First-principles data

r2SCAN gives Mg on In's site next to a vacancy of In in bixbyite In2O3 [Ia-3] (on the In site with 6 O neighbours at a mean 2.18 Å and the In site with 6 O neighbours at a mean 2.19 Å, net spin 4 μB at charge +2 and 3 μB at charge +1) (remark: the same atoms are lower as another defect; one charge would lose its carrier to a band; the host also self-traps holes; from an extrapolated curve; such barriers missed their lab check, and real ones can be far lower) a nonradiative hole capture barrier in the Marcus approximation, charge state +1 before capture of 0.20 eV.

LDA on r2SCAN+rVV10 geometries predicts that a short-circuited TiN(111)/Al0.67Sc0.33N(0001)/TiN(111) capacitor with a wurtzite film and Ti-terminated electrodes (8 cation planes thick, ordered alloy with zigzag chains of the rarer cation, rock-salt TiN strained to fit the film, abrupt single-domain model, with Sc in place of all the outermost cations at its top interface) (remark: not checked against measurements; the electrode is strained by up to 5.6%; carriers spilled into the film in r2SCAN+rVV10, so barriers and fields reflect a pinned band edge, not the interface; such voltages were far off in lab checks, mostly with the wrong sign) has a built-in potential at zero displacement field (top minus bottom electron barrier) of -0.63 V.